Simulation summary

Formula & Space group & System & Method & Result \\
\hline
CsCl-type LaHg & Pm-3m & (110) surface, 5.5 Å film & DFT (r2SCAN) & density of states within about 0.2 eV of the Fermi energy 1.337 states/eV per atom \\
YAuPb & - & (110) slab, ca. 10 Å thick, outermost gold exchanged for iridium & optB86b-vdW & density of states within about 0.2 eV of the Fermi energy 0.590 states/eV per atom \\
fluorite-type AuIn$_{2}$ & - & (110) surface, 11.8 Å thick & DFT (r2SCAN) & density of states within about 0.2 eV of the Fermi energy 0.384 states/eV per atom \\
cubic CoFe & Pm-3m, cubic & (110) surface, 5.9 Å thick & DFT-PBEsol & density of states within about 0.2 eV of the Fermi energy 0.767 states/eV per atom; spin polarisation in the vicinity of the Fermi level -53.05 %; largest local spin magnetic moment μ$_{spin}$ 2.801 μ_B \\
rhombohedral PdNiSi$_{4}$ & R-3m, rhombohedral & (11-20) surface, 3.9 Å thick & DFT-PBEsol & density of states within about 0.2 eV of the Fermi energy 0.370 states/eV per atom \\
CoNiSi$_{4}$ & - & (11-20) slab, parent-cubic {110} orientation, thickness of about 9 Å, with replacement of the outermost cobalt by iridium & DFT-PBEsol & density of states within about 0.2 eV of the Fermi energy 0.336 states/eV per atom \\
rhombohedral Li$_{4}$MgHg$_{2}$Ge & R3m, rhombohedral & - & r2SCAN+SOC & density of states within about 0.2 eV of the Fermi energy 0.228 states/eV per atom \\
orthorhombic NbV$_{2}$Si$_{6}$ & C222, orthorhombic & (001) surface, 19.4 Å thick & DFT-PBE & density of states within about 0.2 eV of the Fermi energy 0.610 states/eV per atom \\
Hf3CN2 & Immm & (010) surface, 4.6 Å film & revPBE & density of states within about 0.2 eV of the Fermi energy 0.393 states/eV per atom \\
rhombohedral WSiC$_{2}$ & R3m, rhombohedral & - & DFT-PBE & density of states within about 0.2 eV of the Fermi energy 0.397 states/eV per atom; Fermi-surface average of v$_{F}$ 3.364 10⁵ m/s \\
NbW2Si6 & C2/m & (001) surface, 9.0 Å film & DFT-PBE & density of states within about 0.2 eV of the Fermi energy 0.519 states/eV per atom \\
cubic RuFe & Pm-3m, cubic & (110) surface, 10.5 Å thick & LDA (VWN) & density of states within about 0.2 eV of the Fermi energy 1.503 states/eV per atom; spin polarisation in the vicinity of the Fermi level -9.37 %; largest local spin magnetic moment μ$_{spin}$ 2.765 μ_B \\
TiNbRu2 & P4/mmm & - & DFT-PBEsol & density of states within about 0.2 eV of the Fermi energy 0.752 states/eV per atom; Fermi-surface average of v$_{F}$ 3.540 10⁵ m/s \\
trigonal TaNbC & P3m1, trigonal & (11-20) surface, 4.7 Å thick & DFT (r2SCAN) & density of states within about 0.2 eV of the Fermi energy 0.776 states/eV per atom \\
tetragonal Ti$_{2}$Cu & I4/mmm, tetragonal & (100) surface, 5.8 Å thick & DFT-PBEsol & density of states within about 0.2 eV of the Fermi energy 1.308 states/eV per atom \\
Pt$_{2}$GeSi & - & (100) slab, approximately 10 Å in thickness, {110}-oriented in the parent tetragonal frame, lead in place of the outermost germanium & r2SCAN+rVV10 & density of states within about 0.2 eV of the Fermi energy 0.256 states/eV per atom \\